clean TiN(100), reaction Ru(PhEt)(Et-chd) → Ru(PhEt)* + Et-chd* (Ru(PhEt)(Et-chd) = (1-ethyl-1,4-cyclohexadiene)(ethylbenzene)ruthenium) at a full inhibitor layer of acetic acid (bound by AcOH → C2H3O2* + ½ H2; 5.6 per nm²), less one molecule per cell,, 1.78 nm² surface unit cell, gas-phase pressure of 10 Pa by transition-state theory on optB88-vdW//r²SCAN+rVV10 (remark: not checked against measurements; a spectator ligand has slipped on or left its metal; from a constrained structure, not a true saddle; with estimated vibrations) => Arrhenius Ea of the reaction from the adsorbed state at 250 °C 3.09 eV, log k (base 10, k in s⁻¹) for the surface reaction from the adsorbed state at 250 °C -15.8, lg(k_rev/s⁻¹), T = 250 °C -17.1, log10 of the probability of reaction per gas-surface collision at 250 °C -23.2
SiO₂(101) surface in the α-cristobalite phase with a silanol number of 4.9 OH/nm² (single silanols), etch step (*O)3SiCl + HF(g) + H2O(g) → (*O)3SiF + HCl(g) + H2O(g) (HF replacing Cl, with H2O as the proton's relay), 1.63 nm² surface cell by HSE06-D3(BJ)//r²SCAN+rVV10 (remark: r2SCAN+rVV10 missed its lab check on barriers) => activation barrier relative to the adsorbed reactants 1.16 eV, saddle-point energy relative to the separated-reactant asymptote -0.07 eV, largest forward energy span between any two states of the reaction profile, including desorption 1.16 eV
chlorine at the Σ5 [001](210) symmetrical tilt grain boundary in fcc rhodium, substitutional (Rh replaced), solute loading 6.19 atoms per nm² by LAK + Landauer transport (remark: the same calculation in r2SCAN missed its lab check on pure metals' clean boundaries; the solute changed the boundary's structure; the solute may have parted the grains) => ΔRA relative to the clean boundary 1.89 fΩ m², resistance-area product 2.19 fΩ m², R̄ 83.9 %, Landauer G/A 0.3823 ×10¹⁵ S/m²
gas-phase dissociative attachment (e + CHF₂CN → CN⁻ + CHF₂), parent molecule: difluoroacetonitrile by PBE0-D3(BJ)//ωB97X-D3(BJ) (remark: not checked against measurements) => thermochemical threshold at 0 K 0.97 eV
exchange reaction NbF₅(g) + AlH(CH₃)₂(g) → NbHF₄(g) + Al(CH₃)₂F(g) by r²SCAN-D4//ωB97X-D3(BJ) (remark: not checked against measurements) => enthalpy of reaction at 298 K -25.6 kJ/mol
S in fcc Cu (at the Σ5 (001) twist GB), substitutional (Cu replaced), solute loading 3.13 atoms per nm² by PBEsol + Landauer transport (remark: the same calculation in r2SCAN missed its lab check on pure metals' clean boundaries; the solute changed the boundary's structure; may not be converged) => ΔRA relative to the clean boundary 0.497 fΩ m², resistance-area product 0.657 fΩ m², R̄ 42.1 %, Landauer G/A 0.6418 ×10¹⁵ S/m²
N_O defect in a-In-Zn-O (In/Zn = 1/5), at an O position whose bonds measured 1.98 and 2.01 Å to Zn and 2.16 and 2.23 Å to In before the defect was created by hybrid DFT (HSE06) (remark: a learned potential made the glass; not checked against measurements, and a related check on crystals missed; one site in one model) => trap level Et − Ev (+/−) 1.27 eV
non-crystalline Ga-Zn oxide of metal composition Ga:Zn = 1:1, O atom (bonded to 2 Ga and 2 Zn at 1.85 to 2.11 Å), undefected host, quenched structure no. 2 by HSE06 on r²SCAN geometries (remark: such values missed their lab check; a learned potential made the glass) => ¹⁷O QCC (C_Q) 1.99 MHz
hcp Ru (10-12)[1-210] symmetric tilt grain boundary containing Mo, Γ = 1/0.69 atoms/nm² by DFT (r2SCAN) (remark: not checked against measurements) => solute energy at the most stable free-surface site on either side of the fracture, relative to substitutional solution in bulk Ru (negative = segregates) -0.35 eV
Ir (111), bare, reaction Ru(tmm)(CO)3 → C7H5O3Ru* + H* (by C-H scission; Ru(tmm)(CO)3 = tricarbonyl(trimethylenemethane)ruthenium), 1.02 nm² supercell by r²SCAN+rVV10 (remark: this method missed its lab check on barriers) => ΔE‡ relative to the separated reactants -2.98 eV
monoclinic HfO2(010) between W(110) electrodes with 5.6 more O per nm², interstitial N (1.7 Å into the monoclinic HfO2(010) from the electrode's outer plane; nearest its centre are N at 0.0 Å, W at 2.0 Å and Hf at 2.1 Å) in a stack by PBEsol on r²SCAN geometries (remark: atoms' shifts narrowly missed their lab check; one small model of the interface; atoms move off their sites) => defect-induced initial-state ΔEB(O 1s) for one atom at a distance of 3.4 Å from the defect center -0.05 eV, defect-induced initial-state ΔEB(W 4f) for one atom at a distance of 3.5 Å from the defect center -0.04 eV, defect-induced initial-state ΔEB(O 1s) for one atom at a distance of 3.7 Å from the defect center -0.01 eV, defect-induced initial-state ΔEB(O 1s) for one atom at a distance of 3.8 Å from the defect center -0.18 eV
β-Si₃N₄, Ti at an interstitial site (Tiᵢ), charge 0, spin 1, about Ci symmetry, nucleus: Ti with 6 N at 2.44 to 2.46 Å and 6 Si at 2.71 to 2.81 Å, part of the defect and with the most spin by hybrid DFT (HSE06) (remark: transition-metal guests' couplings missed their lab check; this charge is never the stable one; the orbital term is left out, and may be large) => A_dip(⁴⁷Ti) (A∥ = A_iso + 2A_dip) 3.72 MHz
fluorinated m-HfO₂(-111) (18.3 F/nm²), one impact of a neutral 5 eV F atom, normal incidence, impact parameters 1.14 Å to F (1.0 Å above the surface) and 1.30 Å to Hf (0.5 Å below), slab at 0 K, depth measured from the topmost host atom, positive inward by r²SCAN molecular dynamics (remark: the total energy wasn't well conserved; one trajectory, not a mean) => projectile kinetic energy at 1.3 fs 5.03 eV, projectile kinetic energy at 10.1 fs 5.06 eV, projectile kinetic energy at 18.9 fs 4.62 eV, projectile kinetic energy at 25.9 fs 3.28 eV, projectile kinetic energy at 29.1 fs 3.01 eV, projectile kinetic energy at 40.8 fs 2.49 eV
In-Ga-Zn oxide (amorphous, 1:1:4 metal atomic ratio), O atom (bonded to 1 Ga and 3 Zn at 1.91 to 2.00 Å), undefected host, quenched structure no. 1 by HSE06 on r²SCAN geometries (remark: such values missed their lab check; a learned potential made the glass) => ¹⁷O QCC (C_Q) 2.07 MHz
VSi₂ (vanadium silicide) (space group P6₂22, #180), Si vacancy (Vac_Si) by r²SCAN + transition-state theory with r²SCAN vibrations (remark: this method missed its lab check on diffusion in compounds) => log10 of the basal-plane defect diffusion coefficient in cm²/s at 300 °C -7.9
dissociative ionization of gaseous HfCl(OH) to HfCl⁺ + OH + 2e⁻ by electron impact by CCSD(T)//ωB97X-D3(BJ) (remark: not checked against measurements; the spin-orbit correction may lower a closed shell slightly too much) => thermochemical threshold at 0 K 12.89 eV
exchange reaction Al(CH₃)₂Cl(g) + Zn(C₂H₅)₂(g) → Al(C₂H₅)(CH₃)Cl(g) + Zn(C₂H₅)(CH₃)(g) by collision-limit rate theory on r²SCAN-D4//ωB97X-D3(BJ) (remark: not checked against measurements; no saddle was found, and the real rate may be far lower) => base-10 logarithm of an upper limit to the limiting high-pressure rate constant k∞ in cm³ molecule⁻¹ s⁻¹ at 100 °C -9.6, base-10 logarithm of an upper limit to the limiting high-pressure rate constant k∞ in cm³ molecule⁻¹ s⁻¹ at 200 °C -9.6, base-10 logarithm of an upper limit to the limiting high-pressure rate constant k∞ in cm³ molecule⁻¹ s⁻¹ at 300 °C -9.6, base-10 logarithm of an upper limit to the limiting high-pressure rate constant k∞ in cm³ molecule⁻¹ s⁻¹ at 400 °C -9.6
the gas-phase reaction AlCl3 → AlCl2 + Cl by PBE0-D3(BJ) (remark: not checked against measurements) => enthalpy of bond dissociation at 298 K 468.3 kJ/mol, ΔrS(298 K, 1 bar) 142 J/(mol K)
Co (space group P6₃/mmc, #194), uniaxial tension along [2-1-10] superimposed on a constant hydrostatic tensile stress of 2 GPa, other stress components relaxed, stress and strain relative to the hydrostatic state by DFT-PBEsol => magnetic moment per 2-atom cell at 8.4% tensile strain 3.23 Bohr magnetons, magnetic moment per 2-atom cell at 10% tensile strain 3.25 Bohr magnetons
a-Ta₃N₅, reaction Ta-N + H2O → Ta-OH + H-N of one molecule with one Ta-N bond, breaking one 1.93 Å bond picked so that both TS and product lie low in energy, where the target Ta has 6 bonds to N and the outgoing N has 2 to Ta meeting at 145° by PBE0-D3(BJ) on r²SCAN+rVV10 geometries (remark: barely checked against measurements; a learned potential made the glass; other bonds change too; probably about 0.2 eV too low, to judge by coupled cluster on molecules; the search is unsure in glasses with a metal; the attacked bond doesn't fully break) => E(TS) − E(free molecule) − E(empty glass) -0.38 eV
reaction 3 Al(CH3CH(CH2)CH3)3(g) + Ti(N(CH3)2)4(g) → Al3Ti(s) + 9 CH3C(CH2)CH3(g) + 4 CH3NCH2(g) + 13/2 H2(g) by r²SCAN+rVV10//rev-vdW-DF2 (remark: this method missed its lab check, putting depositions too far uphill) => electronic contribution to the reaction energy 12.53 eV, ΔG at 200 °C with each gas at 1 bar -0.10 eV, ΔG at 300 °C with each gas at 1 bar -2.32 eV, ΔG at 400 °C with each gas at 1 bar -4.55 eV
a-Al₂O₃ slab with 7.2 surface OH per nm², isopropoxodimethylaluminium adsorbed on a full inhibitor layer of acetic acid (bound by AcOH + OH* → C2H3O2* + H2O; 5.4 per nm²), 1.11 nm² supercell by r²SCAN+rVV10 (remark: not checked against measurements; one patch of a glass that a learned potential made; the reference layer relaxed to a lower form; the slab has a lower form) => molecular E_ads, negative for exothermic adsorption -1.52 eV
a-Ta₂O₅ slab with 4.7 surface OH per nm², reaction [C2H5O]* + Hf(NMe2)4 → NMe2* + [C2H5O]Hf(NMe2)3 (Hf(NMe2)4 = tetrakis(dimethylamido)hafnium) at a full inhibitor layer of ethanol (bound by EtOH + OH* → C2H5O* + H2O; 4.7 per nm²), less one molecule per cell,, 1.27 nm² surface unit cell, gas-phase pressure of 10 Pa by transition-state theory on r²SCAN+rVV10 (remark: not checked against measurements; in the adsorbed product the ligand only bridges to the surface; no saddle was found; one patch of a glass that a learned potential made; the products lie above the transition state; the slab has a lower form; with estimated vibrations) => log10 of the site-normalised net rate (s⁻¹) at 150 °C, parallel reactions not considered 4.0, log10 of the site-normalised net rate (s⁻¹) at 250 °C, parallel reactions not considered 4.0, log10 of the site-normalised net rate (s⁻¹) at 350 °C, parallel reactions not considered 3.9
gaseous FeCl2(CO)4, name: tetracarbonyldichloroiron by PBE0-D3(BJ)//ωB97X-D3(BJ) => E_elec(quintet) − E_elec(singlet) 0.71 eV